Q: What does DFT-r2SCAN give for the triclinic Ce3CI5(001) surface in P-1, triclinic (I-terminated, with I and I beneath)?
A: The out-of-plane displacement of outer iodine atoms (positive away from the slab centre) is -0.08 angstrom.

Task: estimate the DFT-r2SCAN result for the (01-11) surface of Li3LaAs2 in P-3m1 (ending in half a plane of Li over Li and As).
Answer: out-of-plane displacement of outer lithium atoms (positive away from the slab centre) -0.53 angstrom

Task: estimate the DFT-r2SCAN result for the hexagonal InTaS2(0001) surface in P-6m2, hexagonal (terminated by half a layer of In, with S beneath).
Answer: out-of-plane displacement of outer indium atoms (positive away from the slab centre) -0.77 angstrom

Task: estimate the DFT-r2SCAN result for the (10-11) surface of MgHf2Rh4Zn in R-3m (ending in half a plane of Mg over Rh).
Answer: out-of-plane displacement of outer magnesium atoms (positive away from the slab centre) 0.09 angstrom

Q: What does r2SCAN+rVV10 give for the (201) surface of SrCa3Te4 in Cmmm (ending in SrCa3Te4 over SrCa3Te4)?
A: The out-of-plane displacement of outer strontium atoms (positive away from the slab centre) is 0.01 angstrom and the out-of-plane displacement of outer calcium atoms (positive away from the slab centre) is -0.14 angstrom.

Q: What does DFT-r2SCAN give for the (110) surface of Sc2Cr3Si4 in P41212 (ending in Sc4CrSi4 over 2 Si)?
A: The out-of-plane displacement of outer silicon atoms (positive away from the slab centre) is 0.08 angstrom, the out-of-plane displacement of outer scandium atoms (positive away from the slab centre) is 0.02 angstrom and the out-of-plane displacement of outer chromium atoms (positive away from the slab centre) is -0.09 angstrom.

Q: What does DFT-r2SCAN give for the tetragonal dimolybdenum nitride(101) surface in I4_1/amd, tetragonal (MoN-terminated, with Mo beneath)?
A: The out-of-plane displacement of outer molybdenum atoms (positive away from the slab centre) is -0.15 angstrom and the out-of-plane displacement of outer nitrogen atoms (positive away from the slab centre) is -0.02 angstrom.

Q: What does DFT-r2SCAN give for the c-sodium tetraselenophosphate(110) surface (terminated by half a layer of Na, with Se beneath)?
A: The out-of-plane displacement of outer sodium atoms (positive away from the slab centre) is -0.56 angstrom.

Q: What does DFT-r2SCAN give for the CaCu5-type SrPt5(10-11) surface (terminated by half a layer of Pt, with Pt and SrPt2 beneath)?
A: The out-of-plane displacement of outer platinum atoms (positive away from the slab centre) is -0.16 angstrom.

Task: estimate the DFT-r2SCAN result for the tetragonal aluminium nitride(100) surface in P4_2/mnm, tetragonal (AlN-terminated, with AlN beneath).
Answer: out-of-plane displacement of outer nitrogen atoms (positive away from the slab centre) -0.15 angstrom and out-of-plane displacement of outer aluminum atoms (positive away from the slab centre) -0.36 angstrom

Task: estimate the DFT-r2SCAN result for the (001) surface of W10O29 in P2/m (ending in WO over O).
Answer: out-of-plane displacement of outer tungsten atoms (positive away from the slab centre) -0.06 angstrom and out-of-plane displacement of outer oxygen atoms (positive away from the slab centre) 0.36 angstrom

Q: What does DFT-r2SCAN give for the tetragonal Pd5AlSi(101) surface in P4/mmm, tetragonal (terminated by half a layer of Pd, with Pd and Pd beneath)?
A: The out-of-plane displacement of outer palladium atoms (positive away from the slab centre) is -0.18 angstrom.

Task: estimate the DFT-r2SCAN result for the tetragonal La2ZnAl(100) surface in P4/mmm, tetragonal (terminated by half a layer of ZnAl, with 2 La beneath).
Answer: out-of-plane displacement of outer zinc atoms (positive away from the slab centre) -0.08 angstrom and out-of-plane displacement of outer aluminum atoms (positive away from the slab centre) -0.43 angstrom

Task: estimate the DFT-r2SCAN result for the tetragonal TmPt2Si2(103) surface in I4/mmm, tetragonal (Pt-terminated, with Si beneath).
Answer: out-of-plane displacement of outer platinum atoms (positive away from the slab centre) -0.41 angstrom

Q: What does DFT-r2SCAN give for the (10-10) surface of LaInO3 in P63/mmc (ending in InO2 over La2O2)?
A: The out-of-plane displacement of outer indium atoms (positive away from the slab centre) is -0.33 angstrom and the out-of-plane displacement of outer oxygen atoms (positive away from the slab centre) is -0.04 angstrom.

Task: estimate the r2SCAN+U result for the (010) surface plane of stibivanite-2O (VSb2O5) (O-terminated, with Sb beneath).
Answer: out-of-plane displacement of outer oxygen atoms (positive away from the slab centre) 0.01 angstrom

Q: What does DFT-r2SCAN give for the tetragonal Ba3Sc2O5S(112) surface in P4/mmm, tetragonal (Sc-terminated, with Ba beneath)?
A: The out-of-plane displacement of outer scandium atoms (positive away from the slab centre) is -0.24 angstrom.

Q: What does r2SCAN+U give for the monoclinic trititanium pentaoxide(010) surface in C2/m, monoclinic (Ti3O5-terminated, with Ti3O5 beneath)?
A: The out-of-plane displacement of outer titanium atoms (positive away from the slab centre) is -0.05 angstrom.

Task: estimate the DFT-r2SCAN result for the (10-1) surface of Pr(HF)(BF4)2F in P21/m (ending in F (out of 4 F) over F (out of F2B), H, FB (out of F2B), 3 F (out of 4 F) and FB).
Answer: out-of-plane displacement of outer fluorine atoms (positive away from the slab centre) -1.60 angstrom

Task: estimate the DFT-r2SCAN result for the chalcopyrite CaGeN2(100) surface (N-terminated, with half a layer of N and Ca2Ge2 beneath).
Answer: out-of-plane displacement of outer nitrogen atoms (positive away from the slab centre) -0.49 angstrom

Q: What does DFT-r2SCAN give for the (001) surface of Ca4P2O in I4/mmm (ending in Ca over P)?
A: The out-of-plane displacement of outer calcium atoms (positive away from the slab centre) is -0.09 angstrom.

Task: estimate the r2SCAN+rVV10 result for the (010) surface of C7H7MnN7O in Cc (ending in N over H, N (out of CN), H (out of CH2), HN (out of CHN), C (out of CHN), CH (out of CH2), C (out of CN), 2 H, C and N).
Answer: out-of-plane displacement of outer nitrogen atoms (positive away from the slab centre) -0.82 angstrom

Q: What does r2SCAN+rVV10 give for the (40-1) surface of SbTe2Se6 in C2/m (ending in Se over Te, Se, Se and Sb)?
A: The out-of-plane displacement of outer selenium atoms (positive away from the slab centre) is -0.12 angstrom.

Q: What does DFT-r2SCAN give for the cubic BaPtGa(110) surface in P2_13, cubic (Ba-terminated, with BaPtGa beneath)?
A: The out-of-plane displacement of outer barium atoms (positive away from the slab centre) is -0.15 angstrom.

Q: What does r2SCAN+U give for the monoclinic Sr2SnVO6(111) surface in P2_1/c, monoclinic (terminated by O (out of 4 O), with 3 O (out of 4 O) and O beneath)?
A: The out-of-plane displacement of outer oxygen atoms (positive away from the slab centre) is -0.15 angstrom.

Q: What does DFT-r2SCAN give for the hexagonal beta-cuprous thiocyanate(11-20) surface (CuSCN-terminated, with CuSCN beneath)?
A: The out-of-plane displacement of outer copper atoms (positive away from the slab centre) is -0.72 angstrom, the out-of-plane displacement of outer carbon atoms (positive away from the slab centre) is -0.16 angstrom, the out-of-plane displacement of outer nitrogen atoms (positive away from the slab centre) is -0.36 angstrom and the out-of-plane displacement of outer sulfur atoms (positive away from the slab centre) is 0.17 angstrom.

Q: What does r2SCAN+rVV10 give for the monoclinic divanadium pentoxide(001) surface in C2/m, monoclinic (O-terminated, with V beneath)?
A: The out-of-plane displacement of outer oxygen atoms (positive away from the slab centre) is 0.01 angstrom.

Task: estimate the DFT-r2SCAN result for the hexagonal CaAuAs(10-11) surface in P6_3/mmc, hexagonal (terminated by half a layer of Ca, with Au beneath).
Answer: out-of-plane displacement of outer calcium atoms (positive away from the slab centre) -0.55 angstrom

Q: What does r2SCAN+rVV10 give for the triclinic CsBi2Br7(001) surface in P-1, triclinic (Br-terminated, with Br and Bi beneath)?
A: The out-of-plane displacement of outer bromine atoms (positive away from the slab centre) is 0.12 angstrom.

Q: What does DFT-r2SCAN give for the (110) surface of In2Cr3O8 in C2/m (ending in O over O and In)?
A: The out-of-plane displacement of outer oxygen atoms (positive away from the slab centre) is 0.05 angstrom.

Q: What does DFT-r2SCAN give for the monoclinic niobium diarsenide(10-1) surface in C2/m, monoclinic (As-terminated, with As and Nb beneath)?
A: The out-of-plane displacement of outer arsenic atoms (positive away from the slab centre) is -0.09 angstrom.

Q: What does DFT-r2SCAN give for the C15 CaPt2(111) surface in Fd-3m, cubic (terminated by half a layer of Pt, with Ca beneath)?
A: The out-of-plane displacement of outer platinum atoms (positive away from the slab centre) is -0.06 angstrom.